According to HSE06, gold adatom on free-standing single-layer 1T-HfSe2 (remark: such sites, shapes and spins missed their lab check) has a Δz of Au above the outermost atomic plane (q = 0) of 0.48 Å, a net Bader charge of Au in the 0 charge state of -0.19 e, a net spin magnetic moment (q = -1) of 0.0 Bohr magnetons, a separation between the Au atom and its closest neighbour, Se, for q = -1 of 2.56 Å, a Δz of Au above the outermost atomic plane (q = -1) of 0.32 Å and a net Bader charge of Au in the -1 charge state of -0.40 e.